Calculated properties

Vacancy-mediated Ru diffusion on the Ni sublattice in B31 NiSi (path: the lowest for long-range travel along one line) was studied in PBEsol (remark: a rival form or path lies close; it may have changed its form; not checked against measurements), where its migration barrier at +2% biaxial strain in the (001) plane equals 2.759 eV. Within RPBE, F(i) diffusion in alpha-Co (path: the lowest for long-range travel) (remark: a rival form or path lies close; it may have changed its form; this method missed its lab check) is found to have a migration barrier at +2% biaxial strain in the (001) plane of 0.539 eV. Within r2SCAN, Mn(i) diffusion in m-ZrO2 (path: the lowest for long-range travel along one line, charge +3) (remark: a rival form or path lies close; the supercell may bias an open shell's anisotropy; it may have changed its form; not checked against measurements) is found to have a migration barrier at +2% biaxial strain in the (001) plane of 2.656 eV. Vacancy-mediated Ti diffusion on the Hf sublattice in HfO2 (Pca21, no. 29) (path: the lowest for long-range travel along one line, charge -4) was studied in r2SCAN (remark: a rival form or path lies close; it may have changed its form; not checked against measurements), where its migration barrier at +2% biaxial strain in the (001) plane equals 2.733 eV.